A Sb-on-Al substitution in α-alumina (space group R-3c) (charge -1, spin 1/2, about C3 symmetry, nucleus: O with 3 Al at 1.80 to 1.90 Å, 2.61 Å from the atom with the most spin, mean of 3 alike) was studied in HSE06, where its p-orbital spin population in the atom's PAW sphere equals 0.033 electrons.